* As-doped 4H-SiC (P6₃mc, 1.56% of C sites substituted, 7.6×10²⁰ cm⁻³), neutral dopants periodically arranged on hexagonal sites (4 Si neighbors, symmetry 3m), undoped lattice constants from r2SCAN, SOC omitted: HSE06 on r²SCAN geometries (remark: this method missed its lab check; another form is close in energy, and other methods may prefer it) c-axis optical effective mass of the undoped host at the same electron density in the rigid-band approximation 0.559 m0, Drude effective mass transverse to the c axis of the dopant-free host with the same number of electrons in rigid bands 0.364 m0